| compound | symmetry | case | functional | remark | result |
|---|---|---|---|---|---|
| N1 Ta1 | P-62m | Cu solute, element-rich limits at μi = μi(pure element) or where a vacancy formation energy reaches zero, other compounds neglected | optB86b-vdW on r2SCAN geometries | not checked against measurements; may not be converged with the cell's size; this route is in doubt | Ta-rich equilibrium activation enthalpy of interstitial diffusion, with its most stable site as the zero of energy 5.60 eV; N-rich equilibrium activation enthalpy of interstitial diffusion, with its most stable site as the zero of energy 8.29 eV |
| transition state no. 3 for the aqueous hydrolysis of the Si-O bond in the SiO2 cluster model SiF3-OSi(OH)3 by H2O | - | 6 further explicit waters, in pure water, associative path; at this point: H transfer | ωB97M-V/SMD//B3LYP-D4 | - | Wiberg bond index (WBI) for the Si-O bond to the departing group 0.43; IAO charge on the central Si atom 2.02 e; IAO atomic charge on the departing O atom -0.91 e |
| gaseous InH2(OEt) | - | name: ethoxodihydridoindium | binary-encounter-Bethe (BEB) theory on Hartree-Fock orbitals with an ωB97M-V threshold | not checked against measurements | ionization rate constant Kiz for Maxwellian electrons at Te = 2 eV 2.5e-16 m³/s; ionization rate constant Kiz for Maxwellian electrons at Te = 3 eV 2.1e-15 m³/s; ionization rate constant Kiz for Maxwellian electrons at Te = 5 eV 1.4e-14 m³/s |
| short-circuited Pt(111)/Hf0.5Zr0.5O2(111)/Pt(111) capacitor with the film in the ferroelectric Pca2_1 phase | - | 6 cation planes thick, ordered alloy, fcc Pt strained to fit the film, abrupt single-domain model, polarization counted from cubic fluorite, polarized from bottom to top, with one O vacancy just above cation plane 4 from the bottom (by its place in the cubic fluorite), on a site that is fourfold in the bulk, one per 45 Å², neutral cell | PBEsol with a finer k-mesh on r2SCAN+rVV10 geometries | not checked against measurements; an electrode reconstructed; includes a change in the film far from the defect | defect formation energy of the vacancy (chemical potential from O2 at 0 K, no correction applied) 5.71 eV |
| Ta2AlC | P63/mmc | Be migration by the vacancy mechanism, on Al's site, paired with a vacancy of Al | DFT (r2SCAN) | - | local magnetic moment on Be in the transition state 0 Bohr magnetons; relaxation volume at the saddle point -2.4 Å3; closest Be-Ta contact in the saddle-point configuration 2.80 Å; closest Be-Al contact in the saddle-point configuration 2.98 Å |
| (101) surface of α-cristobalite SiO2 with 4.9 Q³ silanols/nm² | - | band of the rock of CH3 bonded to Si (the highest in wavenumber of 3 such; 3 modes per cell) at the reacting site before the step O-SiMe3* + ZnEt2 → O-ZnEt* + SiMe3Et (earlier: SiMe3(NMe2) binds at O-H and loses NMe2 as HNMe2), cell area 1.6 nm² | DFT (PBEsol) | such values missed their lab check in r2SCAN+rVV10 | intensity-weighted ⟨ν̃_harm⟩ 831 cm-1 |
| 4H-SiC | P63mc | Ti on the C site (Ti_{C}), 4H, h-site C, charge +1, 1 unpaired electron, Ti relaxed away from the site like an interstitial beside a vacancy, defect density 1e20 cm⁻³, without free-carrier scattering, at 300 K in the relaxation-time approximation | PBEsol (partly with r2SCAN force constants) + T-matrix and Boltzmann transport | the same calculation in r2SCAN missed its lab check on dopants that give free carriers; the defect's scattering is probably a little low; leaves out scattering by the defect's spin or reorientation; from a small supercell, whose images affect the defect strongly | frequency below which phonons carry 50% of the heat 2.3 THz; phonon MFP at 50% thermal conductivity accumulation 1900 nm |
| silicon–silicon bond cleavage of SiH3–SiH3 by water in aqueous solution, modelling silicon | - | microsolvated by 4 additional waters, in pure water, associative channel | PBE0-D3(BJ)/SMD//B3LYP-D4 | this method missed its lab check | overall free-energy barrier ΔG‡ (25 °C, largest climb from the reactants or any earlier minimum) 123.1 kJ/mol; decadic logarithm of the Eyring–Polanyi rate per bond in s⁻¹ at 25 °C in neat water -8.8 |